Computed values

Kwant, on bands from HSE06 with spin-orbit coupling gives chalcopyrite MgSiP2 (I-42d) (remark: or less) a forward peak current density of the tunnel junction of -6 log₁₀ of A/cm².
Kwant, on bands from HSE06 with spin-orbit coupling gives Ca4SiN4 (P21/c) (remark: or less) a forward peak current density of the tunnel junction of -6 log₁₀ of A/cm² and a tunneling current density at 0.3 V reverse bias of -6 log₁₀ of A/cm².
Kwant, on bands from HSE06 with spin-orbit coupling gives LiSi2P3 (Cmc21) (donors: 10, acceptors: 10, bias: 0.3) (remark: or less, for an indirect gap, without phonons) a forward peak current density of the tunnel junction of -6 log₁₀ of A/cm².
Kwant, on bands from HSE06 with spin-orbit coupling predicts that AcN (P63mc) (remark: or less, for an indirect gap, without phonons) has a forward peak current density of the tunnel junction of -6 log₁₀ of A/cm² and a tunneling current density at 0.3 V reverse bias of -6 log₁₀ of A/cm².
Kwant, on bands from HSE06 with spin-orbit coupling gives SnHfO4 (Cmmm) (remark: or less) a forward peak current density of the tunnel junction of -6 log₁₀ of A/cm² and a tunneling current density at 0.3 V reverse bias of -6 log₁₀ of A/cm².